Computed values

PET-MAD-S 1.6 (machine-learned potential) run on triclinic RbCdIrIBr3Cl2 in P1 finished: speed of sound (shear waves, polycrystal) = 1.193 km s⁻¹, Debye temperature derived from elastic moduli = 123.0 K